Simulation summary

the gas-phase reaction Ge(tBu)Cl3 → GeHCl3 + Me2C=CH2 was studied in CCSD(T)//PBE0-D3(BJ) (remark: not checked against measurements), where its reaction enthalpy at 298 K equals 132.0 kJ mol⁻¹.
Within r2SCAN-D4//PBE0-D3(BJ), the gas-phase reaction CH3F → CHF + H2 (remark: not checked against measurements) is found to have a reaction enthalpy at 298 K of 388.3 kJ mol⁻¹.
the gas-phase reaction Sr(NEtMe)2 → SrH(NEtMe) + MeN=CHMe was studied in ωB97M-V//PBE0-D3(BJ) (remark: not checked against measurements), where its reaction enthalpy at 298 K equals 145.2 kJ mol⁻¹, its Gibbs free energy of reaction at 298 K and 1 bar equals 90 kJ mol⁻¹, its Gibbs free energy of reaction at 500 K and 1 bar equals 49 kJ mol⁻¹ and its Gibbs free energy of reaction at 700 K and 1 bar equals 8 kJ mol⁻¹.
Within ωB97M-V//ωB97X-D3(BJ), the gas-phase reaction WOF₄ + HCl → WOClF₃ + HF (remark: this method missed its lab check on transition metals' reaction enthalpies) is found to have an enthalpy of reaction at 298 K of 29.2 kJ mol⁻¹, a ΔG_rxn (100 °C, 1 bar) of 25.8 kJ mol⁻¹, a ΔG_rxn (200 °C, 1 bar) of 24.9 kJ mol⁻¹, a ΔG_rxn (300 °C, 1 bar) of 23.9 kJ mol⁻¹ and a ΔG_rxn (400 °C, 1 bar) of 23.0 kJ mol⁻¹.
the gas-phase reaction MoCl5 + SiF(OH)(OSiH3)2 → Mo(OSiF(OSiH3)2)Cl4 + HCl (second reactant: a molecular model of a silanol beside a fluoride; surface modeled: silica) was studied in ωB97M-V//ωB97X-D3(BJ) (remark: not checked against measurements), where its enthalpy of reaction at 298 K equals -46.4 kJ mol⁻¹, its ΔG_rxn (100 °C, 1 bar) equals -20.1 kJ mol⁻¹, its ΔG_rxn (200 °C, 1 bar) equals -13.3 kJ mol⁻¹, its ΔG_rxn (300 °C, 1 bar) equals -6.6 kJ mol⁻¹ and its ΔG_rxn (400 °C, 1 bar) equals 0.0 kJ mol⁻¹.
Within ωB97M-V//ωB97X-D3(BJ), the gas-phase protolysis Ir(acac)(CO)2 + N2H4 → Ir(NH2NH)(CO)2 + Hacac (Hacac: acetylacetone (enol), acac: acetylacetonate) (remark: this method missed its lab check on transition metals' reaction enthalpies) is found to have an enthalpy of reaction at 298 K of 76.5 kJ mol⁻¹, a ΔG_rxn (100 °C, 1 bar) of 65.6 kJ mol⁻¹, a ΔG_rxn (200 °C, 1 bar) of 62.1 kJ mol⁻¹, a ΔG_rxn (300 °C, 1 bar) of 58.6 kJ mol⁻¹ and a ΔG_rxn (400 °C, 1 bar) of 54.9 kJ mol⁻¹.
Within ωB97M(2)//PBE0-D3(BJ), the gas-phase reaction CH3C(CH3)NC(CH3)O → CH3C(CH3)NH + CH2CO (remark: not checked against measurements) is found to have a reaction enthalpy at 298 K of 121.7 kJ mol⁻¹.
Within PBE0-D3(BJ), the gas-phase reaction NbCl5 → NbCl4 + Cl (remark: not checked against measurements) is found to have a reaction enthalpy at 298 K of 281.9 kJ mol⁻¹ and a reaction entropy ΔS at T = 298 K and p = 1 bar of 150 J/(mol K).
the gas-phase reaction BMe2(NEt2) → BHMe2 + EtN=CHMe was studied in ωB97M(2)//PBE0-D3(BJ) (remark: not checked against measurements), where its reaction enthalpy at 298 K equals 210.6 kJ mol⁻¹.
the gas-phase reaction RuF3 + NH3 → RuF2(NH2) + HF was studied in CCSD(T)//PBE0-D3(BJ) (remark: not checked against measurements; a ground state's spin is unsure; the program warned about an electronic state), where its reaction enthalpy at 298 K equals 20.8 kJ mol⁻¹.
Within ωB97M-V//PBE0-D3(BJ), the gas-phase reaction AlH2(N(CH3)2) → AlH2(CH3NCH2) + H (remark: not checked against measurements) is found to have a reaction enthalpy at 298 K of 378.3 kJ mol⁻¹.
the gas-phase reaction Al(N(CH3)2)Br2 → Al(CH3NCH2)Br2 + H was studied in RPBE//PBE0-D3(BJ) (remark: not checked against measurements), where its reaction enthalpy at 298 K equals 353.4 kJ mol⁻¹.